r²SCAN+rVV10 on rescaled r²SCAN geometries predicts that S at a vacancy trap on the Ta sublattice of TaN (tantalum nitride) (#189) (most stable of the nonequivalent Ta vacancy sites, S with 1 Ta and 3 N neighbors, including vacancy formation, S uptake from H2S with H2 evolution, Ta chemical potential set by pure Ta) (remark: not checked against measurements) has a solution energy without ZPE correction of 5.58 eV and a ZPE-corrected solution energy (ZPE from r2SCAN) of 5.49 eV.
RPBE on r²SCAN geometries gives Pt on Si's site in ZrSi2 (Cmcm) (the lowest of the inequivalent sites) (remark: not checked against measurements) a heat of solution of platinum (references: bulk Pt and bulk Si) of -0.98 eV.